We ran a learned potential, harmonic, on a structure that the potential relaxed and DFT didn't on Cs2KIrCl6 [Fm-3m] (element: Cs) and found that its lowest Γ-point optical phonon frequency from a machine-learned potential (negative if imaginary) is 30 cm-1, its MLIP highest zone-center phonon frequency without the non-analytical correction is 348 cm-1, its phonon ω_min over cell-doubling q (ML potential, < 0 if imaginary) is 33 cm-1, its frequency of the most unstable phonon mode with a machine-learned interatomic potential (negative, or 0 if all modes are stable) is 0 cm-1, its upper limit of the phonon spectrum predicted by an ML potential is 352 cm-1 and its first moment of the normalised phonon DOS from a machine-learned potential is 145 cm-1.
In experiments on B3O3F3 (phase not stated), the formation enthalpy is -2454 kJ/mol (298.15 K, solution calorimetry). We ran DFT-r2SCAN on BOF [Pmn21] and found that its heat of formation is -2.72 eV atom⁻¹.